Calculated properties

Compound  Space group  System  Method  Volume [Å³ per atom]
cubic CsRbCdNiF₆  F4̄3m, No. 216  magnetic ordering: ferromagnetic  DFT (r2SCAN)  15.6
monoclinic Pd₅CoCu₄Bi₂  Cm, No. 8  -  DFT-PBEsol  15.0
trigonal PtSn₂Nb₂S₁₀  P3̄m1, No. 164  pressurized to 4 GPa  rev-vdW-DF2  19.0
orthorhombic ZrNbMo₂Si₂  Pmn2₁, No. 31  -  DFT (r2SCAN)  16.1